DFT results

PET-OMat-S (machine-learned potential) run on TiRuIrSn in I-4m2, neutral Ru-on-Ti antisite, 32-atom cell, from the pure elements finished: E_f = 2.70 eV
r²SCAN run on cubic TiPtCu4 in F-43m, Hf_{Ti} defect, 1 in every 4 substituted finished: electronic DOS in a window of about ±0.4 eV centered on the Fermi energy = 0.457 states/eV per atom